{"compound": "AlGa₄P₅(100) surface", "space_group": "No. 44", "system": "5.8 Å thin film", "method": "PBE0@PBE", "electron affinity [eV]": 4.47}
{"compound": "B20 GeRu(001) surface", "system": "7.2 Å thin film", "method": "LDA", "surface energy [J/m2]": 2.04}
{"compound": "AgAuCd₄Li₂", "space_group": "No. 160", "system": "neutral Cd vacancy (next to 1 Ag, 1 Au and 6 Li), 32-atom simulation cell", "method": "PBE", "density of states within about 0.4 eV of the Fermi level [states/eV per atom]": 0.304}
{"compound": "MoS₃TeV", "space_group": "No. 156", "system": "neutral S on the Mo site, 24-atom simulation cell", "method": "revTPSS", "density of states within about 0.4 eV of the Fermi level [states/eV per atom]": 0.414, "spin polarisation near the Fermi level [%]": -26.74, "net spin moment of the cell [μB]": 2.539, "largest spin moment on one atom [μB]": 0.613}
{"compound": "C₃Ti₂Zr(101̄0) surface", "space_group": "No. 164", "system": "5.5 Å thin film", "method": "r2SCAN", "remark": "doubtful: it includes the strain energy of another functional's geometry", "surface energy [J/m2]": 4.10}
{"compound": "Se₆SnTiZr", "system": "I-for-Se substitution (next to 2 Sn and 1 Ti) in a sheet, 8.33% I doping", "method": "r2SCAN", "remark": "doubtful", "work function [eV]": 5.45}
{"compound": "LiO₂Sc(001) surface", "space_group": "No. 92", "system": "6.6 Å thin film", "method": "HSE06", "ionization potential [eV]": 5.88}
{"compound": "Ag₂Au₃In₅", "space_group": "No. 6", "method": "LDA", "density of states within about 0.4 eV of the Fermi level [states/eV per atom]": 0.344}
{"compound": "GeMg₂O₁₀SiSn₂", "space_group": "No. 8", "method": "HSE06@PBE", "computed band gap [eV]": 3.87}
{"compound": "CuTe2Cl", "space_group": "P21/c", "system": "sheet, 3 layers", "method": "LDA", "ionization potential [eV]": 5.31}
{"compound": "Co₅FeMn₂", "space_group": "No. 12", "method": "PET-OMat-S (machine-learned potential)", "volume [Å³/atom]": 11.5}
{"compound": "GdN", "space_group": "Fm-3m", "system": "(001) surface, 12.2 Å film", "method": "LDA", "remark": "doubtful", "work function [eV]": 3.12}
{"compound": "spinel O₄Rh₂Zn", "method": "SevenNet-l3i5 (machine-learned potential)", "formation energy [eV/atom]": -0.90}
{"compound": "GaInSeTe", "space_group": "No. 156", "method": "PET-MAD-S 1.6+D3(BJ) (machine-learned potential)", "bulk modulus [GPa]": 27}
{"compound": "SeTeW", "space_group": "No. 186", "system": "Mo-for-W substitution, -1.5% (0001) epitaxial strain, dopant fraction 1/8", "method": "PBE+D3(BJ)", "substitution energy [eV]": -0.50}
{"compound": "Al₆NbTi", "space_group": "No. 65", "method": "r2SCAN", "remark": "doubtful: it includes the strain energy of another functional's geometry", "energy of mixing from NbAl3 and TiAl3 in the I4/mmm structure [meV/atom]": 2.661}
{"compound": "O₂Si", "space_group": "No. 33", "method": "HSE06", "computed band gap [eV]": 7.53, "observed": "O2Si (quartz, P3121): band gap 9.0 eV (approximate)"}
{"compound": "tetrataenite (FeNi)", "system": "(110) surface, 7.0 Å thin film", "method": "PBEsol", "magnetic moment [μB/atom]": 1.66}
{"compound": "MoW3Se2Te6", "space_group": "Pmm2", "method": "PBE", "remark": "doubtful: it includes the strain energy of another functional's geometry", "formation energy [eV/atom]": -0.13}
{"compound": "Al₃N₂P", "space_group": "No. 44", "system": "neutral N vacancy, 30-atom simulation cell", "method": "PBE", "largest spin moment on one atom [μB]": 0.056}
{"compound": "PbSnSTe", "space_group": "R3m", "system": "(11-20) surface, 4.3 Å film", "method": "WC", "surface energy [J/m2]": 0.28}
{"compound": "SnS2", "space_group": "Fd-3m", "system": "(001) surface, 7.9 Å film", "method": "PET-MAD-S 1.6 (machine-learned potential)", "surface energy [J/m2]": 0.41}
{"compound": "Zn4SnSiO8", "space_group": "I-4", "system": "neutral Zn vacancy, 28-atom cell", "method": "PBEsol", "net spin moment of the cell [μB]": 2, "largest spin moment on one atom [μB]": 0.260}
{"compound": "CsO₂Rb", "space_group": "No. 44", "method": "PBEsol", "lattice constant a [Å]": 4.201, "lattice constant b [Å]": 6.191, "lattice constant c [Å]": 7.219, "density [g/cm³]": 4.428, "mean distance to the nearest neighbour [Å]": 2.171, "shortest distance between two atoms [Å]": 1.498}